DFT results

CaBa2Si4B2O14 (I-42m, no. 121); derived from r2SCAN and from diffusion Monte Carlo on cohesion (with LDA's fixed nodes); cohesive energy density (CED) from diffusion quantum Monte Carlo: 0.485 eV/Å³
Sc2O2Se (P63/mmc, no. 194); derived from r2SCAN and from diffusion Monte Carlo on cohesion (with LDA's fixed nodes); cohesive energy density (CED) from diffusion quantum Monte Carlo: 0.443 eV/Å³
AlY3O6 (Cmc21, no. 36); derived from r2SCAN and from diffusion Monte Carlo on cohesion (with LDA's fixed nodes); cohesive energy density (CED) from diffusion quantum Monte Carlo: 0.546 eV/Å³
barium orthoborate (Ba3(BO3)2) (R-3c, no. 167); derived from r2SCAN and from diffusion Monte Carlo on cohesion (with LDA's fixed nodes); cohesive energy density (CED) from diffusion quantum Monte Carlo: 0.382 eV/Å³
ScB3O6 (Ibam, no. 72); derived from r2SCAN and from diffusion Monte Carlo on cohesion (with LDA's fixed nodes); cohesive energy density (CED) from diffusion quantum Monte Carlo: 0.759 eV/Å³